| Crystal | Symmetry | Case | Method | Remark | Result | experimental value |
|---|---|---|---|---|---|---|
| trigonal CuScSe2 | P3m1 | - | MGGAC | - | average electron effective mass 0.74 mₑ | - |
| tetragonal Ba4Ge3O10 | I4/mmm | - | rigid-ion Morse (force field) | - | cell volume per atom 13.1 A^3/atom | - |
| tetragonal Sr3In2O6 | I4/mmm | biaxially strained by +0.75% in the (001) plane | PBEsol | - | theoretical VBM–CBM gap 0.92 eV | - |
| 2H delafossite CuCrO2 | - | biaxially strained by -1.5% in the (0001) plane | HSE06 | - | theoretical VBM–CBM gap 3.10 eV | unstrained CuCrO2 (R-3m): band gap 3.2 eV |
| tetragonal Ta4Ru5Al | P4/mmm | - | r2SCAN | - | DOS near E_F (about ±0.2 eV) 0.694 states/eV per atom | - |
| tetragonal NiAg7 | I4/mmm | - | r2SCAN | - | enthalpy of formation 0.11 eV atom⁻¹ | - |
| rhombohedral InScZnO4 | R3m | - | PBEsol | - | cell volume per atom 12.5 A^3/atom | - |
| tetragonal Fe2AlGe | I4/mmm | - | PBEsol | - | cell volume per atom 11.4 A^3/atom | - |
| tetragonal VSe2 | P4_2/mnm | - | LDA | - | DOS near E_F (about ±0.2 eV) 0.921 states/eV per atom; maximum local spin moment 0.000 μB | - |
| monoclinic Ag2MgSnSe2Te2 | C2 | - | mBJ | - | average electron effective mass 0.17 mₑ | - |
| Cd2AlNS2 | Cmc21 | - | r2SCAN+rVV10 | - | theoretical direct band gap 2.053 eV | - |
| Ta2Al3 | Cmcm | - | PBEsol | - | cell volume per atom 16.2 A^3/atom | - |
| rhombohedral MgPb3S4 | R-3m | - | r2SCAN | - | G_VRH 31.31 GPa; E_VRH 80.48 GPa; C11 94.48 GPa; C12 42.48 GPa; C13 46.54 GPa | - |
| orthorhombic Zr2Ti2Zn | Cmmm | - | r2SCAN | - | K_0 102 GPa | - |
| monoclinic C2H6Hg | P2_1/c | - | r2SCAN+D3(BJ)-ATM+SOC | - | average electron effective mass 0.90 mₑ | - |
| monoclinic C3H9ClSi | P2_1/m | biaxially strained by +2% in the (100) plane | HSE06+D3 | - | theoretical VBM–CBM gap 7.19 eV | - |
| orthorhombic Hf2SnO | Fdd2 | P = 6 GPa | HSE06 | - | theoretical VBM–CBM gap 0.00 eV | - |
| Cs2KRuC6N6 | Fm-3m | - | r2SCAN | - | enthalpy of formation -0.20 eV atom⁻¹ | - |
| cubic Cs2SiH6 | Fm-3m | - | r2SCAN | - | cell volume per atom 17.2 A^3/atom | - |
| monoclinic Ni2Fe | P2/m | - | WC | - | DOS near E_F (about ±0.2 eV) 0.891 states/eV per atom; spin polarization P close to the Fermi level -64.62 %; maximum local spin moment 2.688 μB | - |
| cubic Ba6MgPbO2 | Fm-3m | biaxially strained by +2% in the (001) plane | r2SCAN | - | cell volume per atom 34.6 A^3/atom | - |
| tetragonal CaCoAuSi2 | I-4m2 | - | LDA | doubtful: it includes the strain energy of another functional's geometry | enthalpy of formation -0.53 eV atom⁻¹ | - |
| Hf2TiVO8 | Pmm2 | at 3 GPa | SevenNet-l3i5 (machine-learned potential) | - | cell volume per atom 12.7 A^3/atom | - |
| monoclinic Li2CdTe2 | P2_1/m | P = 0.5 GPa | PBE0 | - | theoretical direct band gap 2.004 eV | - |
| tetragonal NbFe6Ir | P4/mmm | - | PBEsol | - | cell volume per atom 12.2 A^3/atom | - |
| orthorhombic Be2Cd3SSe4 | Imm2 | - | PET-MAD-S 1.6+D3(BJ) (machine-learned potential) | - | cell volume per atom 22.5 A^3/atom | - |
| FePdSe4 | P-1 | - | PBEsol | - | cell volume per atom 17.3 A^3/atom | - |
| In4AlN4As | R3m | -1.2% uniaxial strain along [0001] | PBEsol | doubtful | strain energy E_s 1.282 meV/atom | - |
| hexagonal Mg2Ga | P-62c | - | mBEEF | - | DOS near E_F (about ±0.4 eV) 0.350 states/eV per atom | - |
| BaAu2SiS3Se | P1 | - | HSE06 | - | optical absorption threshold at 10 per micron 3.378 eV; reflectance R at λ = 589 nm 19.95 %; optical constant n at 589 nm 2.614; extinction coefficient k at 589 nm 0.000; optical constant n at 193 nm 2.339; extinction coefficient k at 193 nm 1.695 | - |
| Sc4RuPd2Zn | R-3m | - | LDA | doubtful: it includes the strain energy of another functional's geometry | enthalpy of formation -0.70 eV atom⁻¹ | - |
| SrNi3O4 | Cmmm | - | r2SCAN+rVV10 | - | cell volume per atom 12.7 A^3/atom | - |